Calculated properties

r2SCAN+rVV10 predicts that the (001) surface of ScSbS3 (P21/m) has an ionization energy of 5.8 eV.
r2SCAN+rVV10 gives Li2BaAs(100) surface (P4/nmm) a work function Φ of 2.3 eV.
PBEsol against the same mixture relaxed again gives SrCoGa4 (Pmma) (compare: mixture) an energy above the competing phase assemblage at the GGA-PBEsol level of 17 meV/atom.
r2SCAN+rVV10 gives Zn2Ga (I4/mmm) a mean atomic volume of 16 Å³ per atom.